DFT results

| crystal | system | theory | quadrupole coupling eQVzz/h of ⁶⁹Ga [MHz] | net spin on the atom (in its Voronoi cell) [electrons] |
|---|---|---|---|---|
| hexagonal GaN | N_i defect, charge +1, spin 1, about Cs symmetry, nucleus: Ga with 4 N at 1.96 Å, 2.91 Å from the atom with the most spin | PBEsol on HSE06 geometries | 2.36 | 0.004 |